We ran DFT (r2SCAN) on Sc-Si divacancy in orthorhombic scandium silicide (ScSi) (Cmcm) (remark: this method missed its lab check on diffusion in compounds; uses lower magnetic states in which it wasn't relaxed) and found that its effective E_f of the defect in stoichiometric material at 300 °C is 3.41 eV.

We ran DFT (r2SCAN) on the Al adatom on Al/Y-terminated D019 Al3Y(10-10) (bulk-terminated, minimum-surface-energy termination) (remark: not checked against measurements) and found that its E_form^eff (T = 300 °C, vs. bulk crystal at exact stoichiometry) is 0.19 eV.